Simulation summary

crystal	space group	method	remark	magnetization M [μB/atom]
CsCrCl3	P2_1/c	r2SCAN+rVV10	-	0.00
YNi5	P6/mmm	r2SCAN	-	0.32
KBiP2O7	Cmcm	r2SCAN	-	0.00
K3SbS4	I-43m	r2SCAN+rVV10	-	0.00
K2HfO3	Cmcm	r2SCAN	-	0.00
Ac2NiMnO6	C2/m	r2SCAN+U	-	0.50
Ca3CdCr8O16	Pmm2	r2SCAN+U	-	0.00
RbNaSeO3	P6_3mc	PBE	-	0.00
CaLu4ON4	I4/mmm	r2SCAN	-	0.00
NiInCl3	Pnma	r2SCAN+U+rVV10	-	0.00
NO3Cl	P21/m	r2SCAN+D4	-	0.00
ScPtSi	I4_1md	r2SCAN	-	0.00
Si4H11O2(OH)	P1	r2SCAN+rVV10	-	0.00
Ta5Al3B	P6_3/mcm	r2SCAN	-	0.00
RuVO2F6	P1	r2SCAN+U	the magnetic order is undecided	0.03
CuMnO4	Cmcm	r2SCAN	-	0.00